First-principles data

With DFT-PBEsol, we obtain for Mn3Cd11 in C2/m a mean distance from the Cd site to its 12 nearest neighbours of 2.992 Å. With DFT-r2SCAN, we obtain for Mg2AgAu3Cd10 in Cm a mean distance from the Cd site to its 12 nearest neighbours of 3.074 Å. With DFT-r2SCAN, we obtain for Cu4CdSn in C2/m a mean distance from the Cd site to its 12 nearest neighbours of 2.819 Å.